{"formula": "In2NP", "sg": "P3m1, no. 156", "case": "(11-20) surface, d_slab = 5.7 Å", "xc": "PBEsol+D3(BJ)", "remark": "doubtful: it includes the strain energy of another functional's geometry", "surface formation energy [J/m^2]": 0.99}